Simulation summary

formula  system  theory  remark  ε_vert(+1 → +2) − E_VBM of 4H-SiC [eV]  E_relax after vertical transition (+1 → +2) [eV]  mass-weighted displacement ΔQ between charge states +2 and +1 [amu^½ Å]
a Si vacancy near the interface of SiO2 on the polar faces of 4H-SiC (model 3)  0.6 Å into the 4H-SiC from interface 1, the Si face, (0001), of 4H-SiC against SiO2, at a site bonded to 3 C + 1 O  hybrid DFT (HSE06)  one site in one model; the defect moves or rebonds away from this site; includes a wider rearrangement of the stack; its rebonding leaves an atom further out short of a bond; a broken-symmetry spin state; this method missed its lab check; includes rebonding  0.52  0.82  12.1